Calculated properties

Formula	Case	Theory	Remark	Result
a shorted capacitor of wurtzite Al0.75Y0.25N (0001) between W(110) electrodes	8 cation planes thick, ordered alloy with zigzag chains of the rarer cation, bcc W strained to fit the film, single domain	RPBE on r2SCAN+rVV10 geometries	the same calculation in HSE06 missed its lab check; the electrode is strained by up to 5.4%; an interface reacted	electron barrier height for polarization directed away from the interface 0.55 eV; Φ_n (P pointing toward the interface) 1.36 eV; hole Schottky barrier height with polarization pointing away from the interface 2.30 eV; hole barrier Φ_h at the interface with positive bound polarization charge 1.50 eV
a shorted capacitor of wurtzite AlN (0001) between Pd(001) electrodes	8 cation planes thick, fcc Pd strained to fit the film, abrupt single-domain model	LDA on r2SCAN+rVV10 geometries	the same calculation in HSE06 missed its lab check	electron barrier height for polarization directed away from the interface 3.21 eV; Φ_n (P pointing toward the interface) 2.75 eV; hole Schottky barrier height with polarization pointing away from the interface 1.09 eV; hole barrier Φ_h at the interface with positive bound polarization charge 1.55 eV
shorted capacitor of tetragonal (P4mm) PbTiO3 (001) between Ru(0001) electrodes	11 cation planes thick, ending in TiO2, hcp Ru strained to fit the film, abrupt single-domain model	RPBE on r2SCAN+rVV10 geometries	the same calculation in HSE06 missed its lab check; a band edge is near the Fermi level in r2SCAN+rVV10, so carriers may spill into the film; electrons in the film probably pin an interface's barrier	electron barrier height for polarization directed away from the interface 0.18 eV; Φ_n (P pointing toward the interface) 0.03 eV; hole Schottky barrier height with polarization pointing away from the interface 1.59 eV; hole barrier Φ_h at the interface with positive bound polarization charge 1.74 eV
w-Al0.86B0.14N(0001) capacitor (Mo(111) electrodes, shorted, V = 0)	monodomain layer 8 cation planes thick, lower-fraction cation ordered into zigzag chains, abrupt junctions, bcc Mo strained to be commensurate with the layer	TASK on r2SCAN+rVV10 geometries	the same calculation in HSE06 missed its lab check	electron barrier height for polarization directed away from the interface 3.99 eV; Φ_n (P pointing toward the interface) 3.08 eV; hole Schottky barrier height with polarization pointing away from the interface 2.09 eV; hole barrier Φ_h at the interface with positive bound polarization charge 2.99 eV
(0001)-oriented wurtzite Zn0.67Mg0.33O between short-circuited nitrogen-terminated ZrN(111) electrodes	film thickness 8 cation planes, less abundant cation ordered in zigzag chains, rock-salt-structured ZrN strained in-plane to match the film, atomically sharp interfaces, single-domain state	r2SCAN+rVV10	the same calculation in HSE06 missed its lab check; an electrode reconstructed; a band edge is near the Fermi level in r2SCAN+rVV10, so carriers may spill into the film	electron barrier height for polarization directed away from the interface 0.86 eV; Φ_n (P pointing toward the interface) 0.23 eV; hole Schottky barrier height with polarization pointing away from the interface 1.31 eV; hole barrier Φ_h at the interface with positive bound polarization charge 1.94 eV
shorted SrRuO3(001)/PbTiO3(001)/SrRuO3(001) MFM stack (tetragonal P4mm ferroelectric, SrO electrode termination)	17 cation planes thick, ending in TiO2, cubic perovskite SrRuO3 strained to fit the film, abrupt single-domain model, with Nb in place of all the outermost cations at its top interface, polarized away from the top interface, reached by spontaneous reversal from the opposite polarity	RPBE on r2SCAN+rVV10 geometries	the same calculation in HSE06 missed its lab check; sensitive to the k-mesh; carriers spilled into the film in r2SCAN+rVV10, so barriers and fields reflect a pinned band edge, not the interface; electrons in the film probably pin an interface's barrier	electron barrier height for polarization directed away from the interface 0.28 eV; Φ_n (P pointing toward the interface) -0.32 eV; hole Schottky barrier height with polarization pointing away from the interface 1.46 eV; hole barrier Φ_h at the interface with positive bound polarization charge 2.06 eV
a shorted capacitor of polar (Pca21) Hf0.5Zr0.5O2 (001) between RuAl(110) electrodes	8 cation planes thick, ordered alloy, CsCl-type RuAl strained to fit the film, abrupt single-domain model, polarization counted from cubic fluorite, with 1 O removed for each outermost cation at its top interface, polarized away from the top interface	PBEsol with a finer k-mesh on r2SCAN+rVV10 geometries	the same calculation in HSE06 missed its lab check	electron barrier height for polarization directed away from the interface 1.27 eV; Φ_n (P pointing toward the interface) 1.53 eV; hole Schottky barrier height with polarization pointing away from the interface 2.79 eV; hole barrier Φ_h at the interface with positive bound polarization charge 2.54 eV
tetragonal-phase (P4mm) PbTiO3 (001) capacitor with a SrO-ended SrRuO3(001) lower electrode and a Pt(001) upper electrode, shorted	17 cation planes, TiO2-terminated, cubic perovskite SrRuO3 and fcc Pt electrodes strained to the film, abrupt single-domain model, P down after spontaneous switching from P up	HSE06 band edges on the r2SCAN+rVV10 line-up	this method missed its lab check; carriers spilled into the film in r2SCAN+rVV10, so barriers and fields reflect a pinned band edge, not the interface	electron barrier height for polarization directed away from the interface 1.21 eV; Φ_n (P pointing toward the interface) 0.15 eV; hole Schottky barrier height with polarization pointing away from the interface 1.68 eV; hole barrier Φ_h at the interface with positive bound polarization charge 2.74 eV
MFM capacitor at 0 V (ferroelectric: tetragonal P4mm PbTiO3 (001), both electrodes: Fe (001))	abrupt interfaces, bcc Fe metal strained to match a single-domain, TiO2-terminated film of 17 cation planes	PBEsol with a finer k-mesh on r2SCAN+rVV10 geometries	the same calculation in HSE06 missed its lab check; carriers spilled into the film in r2SCAN+rVV10, so barriers and fields reflect a pinned band edge, not the interface; electrons in the film probably pin an interface's barrier	electron barrier height for polarization directed away from the interface 0.26 eV; Φ_n (P pointing toward the interface) -0.27 eV; hole Schottky barrier height with polarization pointing away from the interface 1.39 eV; hole barrier Φ_h at the interface with positive bound polarization charge 1.93 eV
(0001)-oriented wurtzite Ga0.67Sc0.33N between short-circuited zirconium-terminated ZrN(111) electrodes	single-domain film 8 cation planes thick, less abundant cation ordered in zigzag chains, ZrN in the rock-salt structure strained to match the film	r2SCAN+rVV10	the same calculation in HSE06 missed its lab check; an interface reacted; carriers spilled into the film in r2SCAN+rVV10, so barriers and fields reflect a pinned band edge, not the interface	electron barrier height for polarization directed away from the interface -0.05 eV; Φ_n (P pointing toward the interface) 1.33 eV; hole Schottky barrier height with polarization pointing away from the interface 3.52 eV; hole barrier Φ_h at the interface with positive bound polarization charge 2.13 eV
W/o-Hf0.5Zr0.5O2/W stack in short circuit ((001)-oriented Pca2_1 film, (110)-oriented metal)	8 cation planes thick, ordered alloy, bcc W strained to fit the film, single domain, polarization counted from cubic fluorite, with Ge in place of all the outermost cations at its top interface, polarized away from the top interface	PBEsol with a finer k-mesh on r2SCAN+rVV10 geometries	the same calculation in HSE06 missed its lab check; an interface reacted	electron barrier height for polarization directed away from the interface 2.41 eV; Φ_n (P pointing toward the interface) 1.77 eV; hole Schottky barrier height with polarization pointing away from the interface 1.66 eV; hole barrier Φ_h at the interface with positive bound polarization charge 2.31 eV
shorted metal-ferroelectric-metal structure of Pca2_1 Hf0.5Zr0.5O2(001) with Ti-terminated TiN(111) as top and bottom electrodes	8 cation planes thick, ordered alloy, rock-salt TiN strained to fit the film, abrupt single-domain model, polarization counted from cubic fluorite, with 1 O added for each outermost cation at its top interface, polarized away from the top interface	RPBE on r2SCAN+rVV10 geometries	the same calculation in HSE06 missed its lab check; the film became distorted at an interface	Φ_n (P pointing toward the interface) 0.30 eV